[HSE06] KBaBi, (11-20) film, about 12 Å thick: ionization energy = 2.54 eV
[HSE12] InAlS2Se [Cmc21], sheet, 1 layer: ionization energy = 7.57 eV
[r2SCAN] (010)-oriented MgAgInSe3 surface [Cm], slab thickness = 8.5 Å: ionization energy = 5.96 eV
[WC] (010)-oriented Sn2Te5 surface [C2/m], slab thickness = 8.6 Å: ionization energy = 4.71 eV